orthorhombic PHF2 (Pnma) was studied in r2SCAN+D4, where its V/N equals 15.7 A^3/atom.
Within r2SCAN meta-GGA, rhombohedral MnMgS2 (R-3m) is found to have a modulus of rigidity of 51 GPa and an elastic modulus (E) of 126 GPa.
LiAlGeSe4 (I-4) was studied in HSEsol, where its heat of formation equals -0.83 eV per atom.
triclinic VNb4Rb5O15 (P1) was studied in r2SCAN+rVV10, where its heat of formation equals -2.69 eV per atom.